Task: estimate the RPBE//rev-vdW-DF2 result for the reaction 1/3 Ru3(CO)12(g) → Ru(s) + 4 CO(g) (remark: this method missed its lab check, putting depositions too far uphill).
Answer: electronic reaction energy 2.75 eV, reaction free energy with each gas at 1 bar (200 °C) -0.05 eV, reaction free energy with each gas at 1 bar (300 °C) -0.58 eV and reaction free energy with each gas at 1 bar (400 °C) -1.11 eV

Q: What does HSE06 give for an O vacancy near the interface of SiO2 on the (0001) and (000-1) faces of 4H-SiC (0.9 Å into the amorphous SiO2 from interface 1, the Si face, (0001), of 4H-SiC against SiO2, total charge 0, reaction: Si-Si + H2 → Si-H + H-Si) (remark: one path at one site in one model; may include a change elsewhere in the stack; not checked against measurements)?
A: The energy of the initial state relative to the neutral site alone and H2 in the gas is 0.89 eV, the energy of the transition state relative to the neutral site alone and H2 in the gas is 2.36 eV and the energy of the final state relative to the neutral site alone and H2 in the gas is -0.10 eV.

Task: estimate the rev-vdW-DF2 result for N(CH3)3 on the Al/Rh-terminated (110) surface of RhAl (remark: this method missed its lab check on binding energies).
Answer: harmonic free energy of adsorption at 10 Pa (200 °C) 0.25 eV, harmonic free energy of adsorption at 10 Pa (300 °C) 0.50 eV and harmonic free energy of adsorption at 10 Pa (400 °C) 0.74 eV

Task: estimate the ωB97M-V//PBE0-D3(BJ) result for the gas-phase reaction MoCp(allyl)(CO)2 + NH3 → MoCp(NH2)(CO)2 + propene (remark: not checked against measurements).
Answer: reaction enthalpy at 298 K 66.0 kJ/mol, Gibbs energy of reaction at 298 K and 1 bar 53 kJ/mol, Gibbs energy of reaction at 500 K and 1 bar 44 kJ/mol and Gibbs energy of reaction at 700 K and 1 bar 35 kJ/mol

Task: estimate the vdW-DF2 result for HfBr4 adsorbed on bare TiN(100) (coverage 0.86 per nm², intact).
Answer: shortest bond from adsorbate Hf to surface N 2.05 Å

Q: What does r²SCAN+rVV10 give for the reaction Zr* + H(Me2amd)(g) → Zr(Me2amd)* + H* (on O) (Me2amd = N,N'-dimethylacetamidinate) at a top Zr atom (originally bonded to 6 O) on clean (-111)-oriented slab of monoclinic ZrO2 (1.33 nm^2 surface supercell) (remark: not checked against measurements)?
A: The reaction energy of the ligand's uptake is -2.08 eV.

Q: What does r²SCAN+rVV10 give for the band of the umbrella of CH3 bonded to N (mixed with the antisymmetric deformation of CH3 bonded to N; the lower in wavenumber of 2 such; one mode per cell) at the reacting site after the step SiMe3(NMe2) → SiMe3* + NMe2* on bare AlN(10-10) (supercell cross-section 0.9 nm²) (remark: the product may have lower forms)?
A: The harmonic wavenumber is 1402 cm-1 and the harmonic wavenumber with D in place of H is 1021 cm-1.

Q: What does one-shot HSE06 on r²SCAN+rVV10 orbitals and geometries give for C2/m β-Ga2O3 as a free-standing (100) film of 6 cation layers (indexing cell 12.2 × 3.0 × 5.8 Å, surface cell 2×1, NH3 coverage per face: 2 per 35 Å²) (remark: not checked against measurements)?
A: The surface energy (mean of both faces, relative to the crystal and free NH3 at 0 K) is 0.11 J/m², the energy relative to the bulk β (C2/m) phase and free NH3 at 0 K is 19.9 meV per cation and the energy change from the bare film (per NH3 taken up, negative if favorable) is -0.474 eV.